- InAs:Ca (F-43m, N_Ca = 5.6×10²⁰ cm⁻³, 3.12% of In sites), neutral dopants in a periodic supercell, lattice constants fixed at the undoped r2SCAN+rVV10 values, without SOC: TASK on r2SCAN geometries (remark: not checked against measurements) free holes per dopant 1